compound, case, theory, Psp (half the switching charge along c) [μC cm⁻²], mean anion–cation relative displacement [Å], path-averaged Z* per anion [e]
Mg-doped wurtzite ZnO with Mg on 50% of cation sites, "(0001)-oriented film at 0% epitaxial strain, biaxial, one Zn24Mg24O48 special quasirandom structure, uniform switching through the hexagonal layered (h-BN-type) phase", r²SCAN+rVV10, 80.6, 1.177, -2.00